First-principles data

4H-SiC (space group P63mc), Cl on C's site, 4H polytype, charge +2, spin 1/2, on the hexagonal site of C, about Cs symmetry, nucleus: C with 4 Si at 1.88 to 1.89 Å, 4.38 Å from the atom with the most spin, mean of 3 alike by PBEsol on HSE06 geometries -> carbon-13 contact hyperfine coupling 22.7 MHz, dipolar ¹³C hyperfine coupling constant T (A∥ = a$_{iso}$ + 2T) 1.07 MHz, Voronoi atomic spin population ρ 0.013 electrons